1. wurtzite-structure GaN with 8.33% of its cation sites occupied by Gd, (0001) film, in-plane biaxial strain -3%, a single quasi-random Ga₄₄Gd₄N₄₈ configuration: r2SCAN+rVV10 average Z*_Born(Ga) for directions perpendicular to c 2.62 e, average Born effective charge of Ga along the c axis 2.79 e, average Z*_Born(Gd) for directions perpendicular to c 3.25 e, average Born effective charge of Gd along the c axis 3.38 e, average Z*_Born(N) for directions perpendicular to c -2.67 e, average Born effective charge of N along the c axis -2.84 e
2. tetragonal (P42/nmc) Hf₀.₅Zr₀.₅O₂:Ga with Ga at a cation-site fraction of 6.25% and compensating V_O at an O-site fraction of 1.56%, epitaxial constraint: polar phase (111), biaxial strain -2%, orientation of lowest energy for this phase, 1 SQS, Hf₁₅Zr₁₅Ga₂O₆₃: r2SCAN+rVV10 (remark: the tetragonal cell is distorted, and is tetragonal only on average; the cell is held, and may deform if free) average Born effective charge of Ga 3.38 e, average Born effective charge of Hf 5.18 e, average Born effective charge of Zr 5.30 e, average Born effective charge of O -2.60 e
3. Ca and Ge co-doped wurtzite GaN (25% and 25% of cation sites, respectively), relaxed lattice parameters and positions (zero stress), one Ga₂₄Ca₁₂Ge₁₂N₄₈ SQS, no configurational averaging: r2SCAN+rVV10 average Z*_Born(Ga) for directions perpendicular to c 2.71 e, average Born effective charge of Ga along the c axis 2.79 e, average Z*_Born(Ca) for directions perpendicular to c 2.17 e, average Born effective charge of Ca along the c axis 2.28 e, average Z*_Born(Ge) for directions perpendicular to c 3.16 e, average Born effective charge of Ge along the c axis 3.18 e
4. Be and Sn co-doped wurtzite GaN (8.33% and 8.33% of cation sites, respectively), relaxed lattice parameters and positions (zero stress), one Ga₄₀Be₄Sn₄N₄₈ SQS, no configurational averaging: r2SCAN+rVV10 average Z*_Born(Ga) for directions perpendicular to c 2.64 e, average Born effective charge of Ga along the c axis 2.79 e, average Z*_Born(Be) for directions perpendicular to c 1.87 e, average Born effective charge of Be along the c axis 1.96 e, average Z*_Born(Sn) for directions perpendicular to c 3.29 e, average Born effective charge of Sn along the c axis 3.35 e